DFT results

hexagonal sodium niobium sulfide NaNbS2 (#194) was studied in r²SCAN+rVV10, where its density equals 4.23 g/cm³, its formation energy with respect to competing phases equals -61 meV/atom and its cohesive energy equals 4.96 eV/atom.